We ran r²SCAN on LaY2IrO7 [Cmcm] and found that its formation energy is -2.94 eV/atom.
We ran SCAN on Co4 S1 Se7 [R3, rhombohedral] (remark: doubtful: it includes the strain energy of another functional's geometry) and found that its formation energy is -0.27 eV/atom.
We ran MACE-MPA-0 (machine-learned potential) on Cu2 Hf1 Ti3 [P4mm, tetragonal] and found that its formation energy is -0.11 eV/atom.
When Cu1 Na1 P1 Rb1 [P2₁/m, monoclinic] is calculated with GGA-PBEsol, the formation energy is -0.30 eV/atom.
We ran PET-OMat-S (machine-learned potential) on Co5 Ni2 [C2/m, monoclinic] and found that its formation energy is 0.01 eV/atom.
We ran HSE on K1 Li1 O1 [Cmce, orthorhombic] and found that its formation energy is -1.43 eV/atom.
We ran GGA-PBEsol on H6 Ir1 Na1 Ra1 [F4̄3m, cubic] and found that its formation energy is -0.52 eV/atom.
When Hf2 Mo1 Si4 Ti3 [Pm, monoclinic] is calculated with vdW-DF-C09 (remark: doubtful: it includes the strain energy of another functional's geometry), the formation energy is -0.78 eV/atom.
We ran GGA-PBEsol on Au1 Pd2 V1 [R3m, rhombohedral] and found that its formation energy is -0.15 eV/atom.
When Al4 Cu1 Ni4 Pt1 [Amm2, orthorhombic] is calculated with r²SCAN, the formation energy is -0.60 eV/atom.
When F6 Hg1 K1 Li1 Rb1 [F4̄3m, cubic] is calculated with rev-vdW-DF2 (remark: doubtful: it includes the strain energy of another functional's geometry), the formation energy is -2.28 eV/atom.
When Hf1 Se7 Te3 Zr4 [P3m1, trigonal] is calculated with rVV10, the formation energy is -1.16 eV/atom.
We ran SevenNet-0 (machine-learned potential) on Ge4 Mo1 Nb1 Si8 W4 [Amm2, orthorhombic] and found that its formation energy is -0.31 eV/atom.
We ran r²SCAN on NbCrS5 [P21/m] (remark: doubtful: it includes the strain energy of another functional's geometry) and found that its formation energy is -0.94 eV/atom.
When Mo5 Nb4 Ta1 [P4/mmm, tetragonal] is calculated with HSE (remark: doubtful: it includes the strain energy of another functional's geometry), the formation energy is -0.15 eV/atom.
We ran OFR2 on InLaSe3 [P21/m] (remark: doubtful: it includes the strain energy of another functional's geometry) and found that its formation energy is -1.33 eV/atom.
When Au4 Cu5 Ni1 [P4/mmm, tetragonal] is calculated with HSE (remark: doubtful: it includes the strain energy of another functional's geometry), the formation energy is -0.02 eV/atom.
When P2 Ti2 W1 [P4/mbm, tetragonal] is calculated with BLYP, the formation energy is -0.70 eV/atom.
We ran r²SCAN+rVV10+SOC on Bi1 Pb1 Ru1 [Fdd2, orthorhombic] and found that its formation energy is 0.22 eV/atom.
When Co1 Hf1 Pt2 [P4/mmm, tetragonal] is calculated with WC (remark: doubtful: it includes the strain energy of another functional's geometry), the formation energy is -0.84 eV/atom.
When Cu1 In4 Ni1 [P4/mmm, tetragonal] is calculated with r²SCAN, the formation energy is -0.14 eV/atom.
When Au3 Cu1 In1 [P2₁/c, monoclinic] is calculated with BEEF-vdW (remark: doubtful: it includes the strain energy of another functional's geometry), the formation energy is -0.05 eV/atom.
We ran r²SCAN on Al2 Cu1 Ru3 [P3̄m1, trigonal] and found that its formation energy is -0.31 eV/atom.
We ran r²SCAN on Au4InSn2Sb [Pmm2] and found that its formation energy is -0.09 eV/atom.